PBE0-D4//rev-vdW-DF2 predicts that gaseous MnC12H17N3 in the saturated vapor over solid Mn2(C7H12N3)2(C5H5)2 (C7H12N3 has SMILES C1CN=C2[N-]CCCN2C1) (molecular crystal, space group P$\bar{1}$, Z = 1 in the primitive cell) (remark: the same calculation in rev-vdW-DF2 missed its lab check on differences between like compounds; melting and decomposition are ignored; this method overstates metal-organics' vapor pressures, on average over tenfold; the crystal's bond lengths may be wrong, to judge by measurements; a very soft mode may overstate the entropy and pressure) has a mole fraction (at the temperature where the vapor pressure is 1 Torr) of 0.075. PBE0-D4//rev-vdW-DF2 gives gaseous Au2(C10H17N2)2 in the saturated vapor over solid Au2(C10H17N2)2 (C10H17N2 has SMILES CC1(C)CC2CC(C)(C)[N-]C2=N1) (molecular crystal of Pbca symmetry, primitive cell containing 4 formula units) (remark: the same calculation in rev-vdW-DF2 missed its lab check on differences between like compounds; melting and decomposition are ignored; this method overstates metal-organics' vapor pressures, on average over tenfold) a mole fraction (at the temperature where the vapor pressure is 1 Torr) of 1. rev-vdW-DF2 predicts that gaseous MoC4F6O4 in the saturated vapor over solid Mo2(O2CCF3)4 (molecular crystal, space group P$\bar{1}$, Z = 1 in the primitive cell) (remark: this method missed its lab check on differences between like compounds; melting and decomposition are ignored; this method overstates metal-organics' vapor pressures, on average over tenfold; a very soft mode may overstate the entropy and pressure; this functional's sublimation energies depend on the pseudopotentials) has a mole fraction (at the temperature where the vapor pressure is 1 Torr) of 2.6e-41. r²SCAN+rVV10//rev-vdW-DF2 predicts that gaseous In2(C5H9O2)2(C4H9)4 in the saturated vapor over solid In2(C5H9O2)2(C4H9)4 (C5H9O2 has SMILES [O-]CC1CCCO1, C4H9 has SMILES [CH2-]C(C)C) (molecular lattice, sp. gr. P$\bar{1}$, primitive-cell Z = 1, hypothetical packing borrowed from the Al congener) (remark: the same calculation in rev-vdW-DF2 missed its lab check on differences between like compounds; melting and decomposition are ignored) has a mole fraction (at the temperature where the vapor pressure is 1 Torr) of 0.99. r²SCAN+rVV10//rev-vdW-DF2 predicts that gaseous Cd2(C7H14NS2)4 in the saturated vapor over solid Cd2(C7H14NS2)4 (C7H14NS2 has SMILES CC(C)N(C(=S)[S-])C(C)C) (molecular crystal, SG P21/c, 2 f.u./primitive cell) (remark: the same calculation in rev-vdW-DF2 missed its lab check on differences between like compounds; melting and decomposition are ignored) has a mole fraction (at the temperature where the vapor pressure is 1 Torr) of 8.3e-06. r²SCAN+rVV10//rev-vdW-DF2 gives gaseous Li2(hmds)2(C4H10O)2 in the saturated vapor over solid Li2(hmds)2(C4H10O)2 (C4H10O has SMILES CCOCC) (molecular crystal, SG P$\bar{4}$n2, 2 f.u./primitive cell) (remark: the same calculation in rev-vdW-DF2 missed its lab check on differences between like compounds; melting and decomposition are ignored; a very soft mode may overstate the entropy and pressure) a mole fraction (at the temperature where the vapor pressure is 1 Torr) of 0.28. r²SCAN+rVV10//rev-vdW-DF2 predicts that gaseous AgC10H19N2 in the saturated vapor over solid Ag2(C10H19N2)2 (C10H19N2 has SMILES CC(C)(C)N=C1CCC(C)(C)[N-]1) (molecular crystal, space group P21/c, 2 formula units per primitive cell) (remark: the same calculation in rev-vdW-DF2 missed its lab check on differences between like compounds; melting and decomposition are ignored; a very soft mode may overstate the entropy and pressure) has a mole fraction (at the temperature where the vapor pressure is 1 Torr) of 5.4e-11.